Compound  Symmetry  Functional  Remark  Result
TiW  P4_2/mmc, No. 131  r2SCAN+rVV10  doubtful: it includes the strain energy of another functional's geometry  E_form 0.00 eV per atom
MgGeO3  P21/m  rev-vdW-DF2  -  hole effective mass m_h* harmonically averaged over directions 3.685 m_e; G_H 28.20 GPa; Hill Young's modulus E_H 73.17 GPa; isotropic Poisson ratio (VRH) 0.297
ZnAl2SiN4  I-42m, No. 121  r2SCAN meta-GGA  -  mean atomic volume 10.4 Å³/atom
Ti5CrN6  C2/m  SevenNet-0 (machine-learned potential)  not the ground state; without LO-TO splitting  highest phonon wavenumber at q = 0 (without LO–TO splitting) 555 cm⁻¹